Computed values

- tetragonal LaPt₂Al₂ (P4/nmm, tetragonal): DFT (PBEsol) enthalpy of formation -1.1 eV atom⁻¹
- SrCu3Ga2 (Cmcm), (110) surface: the study of adsorption in BEEF-vdW (on RPBE's structures) σ(E_ads) of OH from the BEEF-vdW ensemble 0.30 eV, Bayesian error estimate σ for the adsorption energy of chlorine (BEEF-vdW) 0.23 eV, Bayesian error estimate (BEEF-vdW) for the difference in chlorine and OH adsorption energies 0.11 eV
- orthorhombic Sm₃WO₇ (C222₁, orthorhombic): r2SCAN meta-GGA (remark: 4f levels left out) calculated bandgap energy 0.4 eV
- antiperovskite MgCo3C (Pm-3m): r2SCAN meta-GGA enthalpy of formation 0.1 eV atom⁻¹
- hexagonal Ta₂Co₃Si (P6₃/mmc, hexagonal), (21-30) slab: r2SCAN meta-GGA E_vac − E_F 4.3 eV
- Ne63Li (Fm-3m): rev-vdW-DF2 enthalpy of formation 0.0 eV atom⁻¹
- monoclinic BaSiO₃ (P2₁/c, monoclinic): G0W0 from r²SCAN bandgap calculated with G0W0 7.65 eV
- monoclinic GdTiO₃Cl (C2/m, monoclinic): r²SCAN+U V/N 15 Å^3/atom
- trigonal SrCd₂Cl₆ (P-31m, trigonal): HSE06 hybrid DFT calculated bandgap energy 5.3 eV
- TaMo2 (I4/mmm), (105) surface: r2SCAN meta-GGA surface energy 3.4 J/m^2
- orthorhombic Na₂CdGeS₄ (Pmn2₁, orthorhombic), V_S× center: HSE06 hybrid DFT net moment change per monovacancy (ΔM_vac) 0.00 Bohr magnetons
- monoclinic Y₈C₃O₂ (C2/m, monoclinic), (221) slab: DFT-LDA surface energy 1.1 J/m^2
- orthorhombic Sr₂Pd₃ (Cmce, orthorhombic), (010) slab: RPBE E_ads(O) from RPBE -1.53 eV, E_ads(C) from RPBE 2.87 eV, ΔE_C* − ΔE_O* (RPBE) 4.40 eV
- ThCo2Ni3 (Cmmm): r2SCAN meta-GGA elongation of the equilibrium morphology 1.09, equilibrium morphology flatness 1.01, Wulff area fraction of the main facet family 22 %, weighted surface energy γ̄ (Wulff shape) 2.06 J/m^2, formation energy E_f of 5 nm NPs -0.016 eV atom⁻¹, sphericity of the equilibrium crystal shape 0.97
- PrPd2As2 (I4/mmm): r2SCAN meta-GGA enthalpy of formation -0.9 eV atom⁻¹
- Mn2GaC MAX phase (P63/mmc): r²SCAN+rVV10 compression modulus 171 GPa